Calculated properties

compound	case	theory	remark	result
gaseous Ni(CO)3(NCMe)	name: (acetonitrile)tricarbonylnickel	G0W0@ωB97X-D3(BJ)//ωB97X-D3(BJ)	not checked against measurements	binding energy of occupied level 1 counted down from the HOMO, degenerate levels counted once 7.3 eV; binding energy of occupied level 2 counted down from the HOMO, degenerate levels counted once 8.2 eV; binding energy of occupied level 3 counted down from the HOMO, degenerate levels counted once 13.3 eV; binding energy of occupied level 4 counted down from the HOMO, degenerate levels counted once 14.1 eV; binding energy of occupied level 5 counted down from the HOMO, degenerate levels counted once 14.7 eV; binding energy of occupied level 6 counted down from the HOMO, degenerate levels counted once 15.3 eV
non-crystalline SiO2 carrying 4.1 fluorine atoms per nm² of surface	surface F atom (bonded to Si, and to Zr of the adsorbate; 0.5 Å below the adsorbate-free surface's top heavy atom) beside intact adsorbed ZrCl4, adsorbate coverage of 0.69 per nm²	PBEsol ΔSCF on r2SCAN+rVV10 geometries	its lab check passed, but had no case like this; one small patch, and a learned potential made the glass; the surface is metastable, as it has a lower form	F 1s binding energy (referenced to the vacuum level of the adsorbate-free surface, calibrated to one measured line) 693.68 eV